{"formula": "F_i in a melt-quenched a-InGaZnO4 model, dT/dt = -270 K/ps during the quench", "case": "charge -1, as a fluoride ion, with F bonded to Zn at 2.05 Å, Ga at 2.16 Å, In at 2.25 Å", "xc": "r2SCAN", "remark": "a learned potential made the glass", "highest harmonic wavenumber of the defect's atoms, with the host held [cm-1]": 354, "Bader charge of that F [e]": -0.81}